| Crystal | Space group | System | Functional | Remark | Result | observed |
|---|---|---|---|---|---|---|
| scheelite SrWO4 | I41/a | - | r2SCAN | - | average volume per atom 15 Å^3/atom | - |
| NaLiO2 | P63/mmc | - | r2SCAN | - | electron band mass 1.22 m0 | - |
| PbSi₅ (lead silicide) | P3m1 | - | PBEsol | - | average volume per atom 23 Å^3/atom | - |
| CoP₃ skutterudite | - | - | PBE | - | calculated Eg 0.0 eV | band gap = 0.43 eV (skutterudite, 298 K) |
| Sn₂SiGeO₈ | Pmmm | +0.5% biaxial strain in the (001) plane | rigid-ion Morse (force field) | - | strain energy 0.926 meV per atom; avg. in-plane stress (+ = tension) 2.823 GPa | - |
| LaIn2Sn | P4/mmm | +1% biaxial strain in the (110) plane | PBE | - | strain energy 1.566 meV per atom; avg. in-plane stress (+ = tension) 0.912 GPa | - |
| tetragonal CuMnAs | P4/nmm | - | r²SCAN+rVV10 | - | magnetic moment per atom 0.0 Bohr magnetons per atom | - |
| HfZrN₂ (hafnium zirconium nitride) | P3m1 | - | PBE | - | average volume per atom 12 Å^3/atom | - |
| WNb2CN2 | P-6m2 | - | MACE-MPA-0 (machine-learned potential) | - | K0 300 GPa | - |
| CaPbSn2O6 | Pmm2 | - | PBEsol | - | lowest Γ-point phonon frequency excluding acoustic modes (imaginary reported as negative) -28.89 1/cm | - |
| intermetallic Ag₃Sn | Pm-3m | - | PBEsol | - | electronic DOS in a window of about ±0.2 eV centered on the Fermi energy 0.312 states/eV per atom; Fermi velocity averaged over the Fermi surface 11.34 10⁵ m/s | - |
| Ti5TaAl2C4 | P3m1 | -1.2% biaxial strain in the (0001) plane | PBEsol | - | calculated Eg 0.0 eV | - |
| VTe₂ (vanadium telluride) | - | 2D sheet | LDA | doubtful | work function 4.8 eV | - |
| intermetallic Ta₂Ru₃Co₃ | Pmmm | - | PBEsol | - | calculated Eg 0.0 eV | - |
| TaVP₂ (tantalum vanadium phosphide) | C2 | - | optB86b-vdW | doubtful: it includes the strain energy of another functional's geometry | E_f -0.9 eV per atom | - |
| SnS₂ (tin sulfide) | P6₃/mmc | - | LDA (VWN) | - | calculated Eg 0.0 eV | SnS2 (berndtite, P-3m1): band gap = 2.1 eV |
| ScAlN₂ (scandium aluminum nitride) | P-3m1 | +1.5% biaxial strain in the (0001) plane | rSCAN | - | calculated lowest direct bandgap 1.915 eV | - |
| InGa₅P₃As₃ | Cm | -0.75% biaxial strain in the (001) plane | GW (G0W0@PBE) | - | calculated Eg 1.4 eV | - |
| Pt₂Pd₂GeSi₃ | Pm | - | MACE-MPA-0 (machine-learned potential) | without LO-TO splitting | maximum zone-center phonon frequency (no LO-TO splitting) 338 1/cm | - |
| Ba₂SnTiO₆ (barium tin titanium oxide) | P4/mmm | +1% uniaxial strain along [100], other dimensions held | PBEsol | - | strain energy 1.022 meV per atom; uniaxial stress σ (positive in tension) 2.779 GPa | - |
| AuCr₂MnO₄ (gold chromium manganese oxide) | C2/m | - | MACE-MPA-0 (machine-learned potential) | - | K0 125 GPa | - |
| CsLiH₄SO₅ | Cm | +3% biaxial strain in the (001) plane | PBE | without LO-TO splitting | maximum zone-center phonon frequency (no LO-TO splitting) 3280 1/cm | - |
| Si₂GeO₆ | C2 | +2.25% biaxial strain in the (001) plane | revPBE+D3(BJ) | - | calculated Eg 4.5 eV | - |
| intermetallic AgIn | P2/m | - | PBE | doubtful: it includes the strain energy of another functional's geometry | energy relative to the R-3m ordering -2.007 meV per atom | - |